otherwise hydrogen-saturated 2×1 silicon (001) surface, band of the antisymmetric deformation of GeH3 bonded to Ge (2 modes per cell) at the reacting site after the step Ge2H6(g) → Ge2H5* + H* (at the two atoms of one dimer (bare Si and bare Si)), 2.4 nm² cell by rev-vdW-DF2 (remark: not checked against measurements; the product may have lower forms) => infrared band strength per cell for out-of-plane polarisation 19 km/mol
OH-terminated β-Ga₂O₃(010) with 5.8 terminal and 5.8 bridging hydroxyls per nm², surface Ga atom (bonded to 5 O, and to N of the adsorbate; 1.7 Å below the adsorbate-free surface's top heavy atom) beside the adsorbed product of the step O-H* + Ti(NMe2)4 → O-Ti(NMe2)3* + HNMe2, coverage 0.73 per nm² by r2SCAN ΔSCF on r2SCAN+rVV10 geometries (remark: its lab check passed, but had no case like this; its calibration, in a metal, may not carry over; the product may have lower forms) => Ga 2p3/2 core ionization energy (relative to the vacuum level of the surface with no adsorbate, calibrated using one experimental peak) 1122.10 eV
reactant complex of the gas-phase abstraction Rh(EtCp)(cod) + CH3 → Rh(cyclo[C(CH2CH2)CHCHCHCH])(cod) + CH4, doublet; cod: 1,5-cyclooctadiene by ωB97X-D3(BJ) => S − ΣS(free reactants) at 298 K, 1 bar -95.8 J/(mol K), Hirshfeld charge of the first reactant fragment -0.02 e, summed atomic spin populations Σρ_spin of the reactant 1 fragment 0.04
amorphous In-Ga-Zn oxide (In:Ga:Zn = 2:1:2), Ga atom (neighbours O at 1.81, 1.82 and 1.93 Å; H at 1.60 Å; nearest metal Ga at 3.05 Å; 1.6 Å from the defect) at an O vacancy holding one H (charge +1; as H on metal; the missing O was bonded to 1 In, 1 Ga and 1 Zn; nearest metals Ga at 1.7 Å, In at 2.3 Å, Zn at 2.4 Å, In at 3.3 Å and Zn at 3.3 Å) by HSE06 ΔSCF on r2SCAN geometries (remark: not checked against measurements; a learned potential made the glass; without the cell's charged background, about 0.2 eV higher per unit of positive charge) => XPS chemical shift ΔEb of the Ga 2p level relative to its mean in the defect-free film 0.39 eV
surface reaction CF₃C(O)₂CC(CF₃)O_ads → CF₃C(O)CC(CF₃)O_ads + O_ads on single-crystal Ir(100) by r2SCAN+rVV10//rev-vdW-DF2 (remark: the same calculation in rev-vdW-DF2 missed its lab check) => activation energy (Ea) relative to the adsorbed reactant state 0.32 eV
dissociation of adsorbed CH₃OH into adsorbed CH₃O and H on CO-precovered Ru(0001) (9.8 CO per nm²), 1.02 nm² cell by harmonic transition-state theory on RPBE//rev-vdW-DF2 (remark: the barrier may be too high, as the path starts above the reactants' lowest state; any barrier to entering the layer is left out) => log10 of the unblocked reaction probability per gas-surface encounter at 300 °C (no blocking by the layer) -13.8
rutile TiO2 (P42/mnm), Ru on Ti's site, net spin 2 μB at charge +2 and 3 μB at charge +1 by HISS (remark: a lower electronic state was found; depends on the cell's size; such values missed their lab check) => PL band width W(0 K) for electron capture by the +2 state 0.54 eV
gas-phase reaction HfCpCl3 + cyclo[OSiH2OSiH2OSiH2OSiH2] → Hf(OSiH2OSiH2OSiH2OSiH2(cyclo[CHCHCHCHCH]))Cl3, second reactant: a molecular model of a siloxane ring of four Si; surface modeled: silica by transition-state theory with Eckart tunneling on ωB97M-V//ωB97X-D3(BJ) (remark: not checked against measurements; another of the model's groups binds in the highest saddle, which may lie too low) => log10 of the per-collision reaction probability at 100 °C in the high-pressure limit -29.3, log10 of the per-collision reaction probability at 200 °C in the high-pressure limit -24.7, log10 of the per-collision reaction probability at 300 °C in the high-pressure limit -21.6, log10 of the per-collision reaction probability at 400 °C in the high-pressure limit -19.5
MgCp2 adsorbed on hydroxylated hexagonal La2O3(0001), with 10.0 OH per nm², coverage 0.83 per nm², intact by r2SCAN+rVV10 (remark: partly dissociated, with a bond stretched by over 18%; one of several forms of this termination; the surface is metastable, as it has a lower form; a bond of the surface opens) => E_def(surface) 1.19 eV, deformation energy of the adsorbate 1.79 eV, adsorbate-surface interaction energy relative to the deformed fragments -4.66 eV, non-local dispersion part of the adsorption energy -0.65 eV
single Zr atom on free-standing ML 1H-WS₂ with a pair of nearest-neighbour vacant S columns, at the transition state for passing through by r2SCAN+rVV10 => atom-to-midplane distance of the sheet 0.25 Å, QB(Zr) 1.32 e, Hirshfeld magnetic moment of Zr 0.13 μB, total spin moment M_tot 0.0 μB, r_min(Zr–W) 2.33 Å, r_min(Zr–S) 2.65 Å
reaction Rh(acac)3* → Rh(CH₃C(O)CHC(CH₂)O)(acac)2* + H* on Rh(211) precovered with 0.6 CH₃ per nm², 1.78 nm² cell, acac: acetylacetonate by RPBE//rev-vdW-DF2 (remark: any barrier to entering the layer is left out) => saddle-point energy with respect to the gaseous reactant 1.38 eV
monoclinic-phase ZrO₂ (P21/c) with 1.56% of anion sites occupied by S, stress-free, Zr32O63S cell by r2SCAN+rVV10 => mean net Bader charge of Zr 2.67 e, mean net Bader charge of O -1.34 e, mean net Bader charge of S -1.14 e